Simulation summary

Calculations on B2 LaIn (in the MgLa lattice) with r²SCAN yield an average nearest-neighbor distance of 3.446 angstrom and an avg. NN distance at the In site (8 neighbors) of 3.446 angstrom. With PBEsol+DMFT, we obtain for ScNb2O6 (P21) (-1% uniaxial strain along [100]) a max. long-lived d moment (PM state) of 0.224 μ_B, a largest instantaneous d-shell magnetic moment of 1.413 μ_B and a quasiparticle mass enhancement of 1.281. With r²SCAN, we obtain for HfTeF2 (Pmmn) an atomic volume of 15.3 Å³/atom. With rSCAN, we obtain for Zn4CoY (F-43m) (at a pressure of 10 GPa) an electron band mass of 0.71 m_0.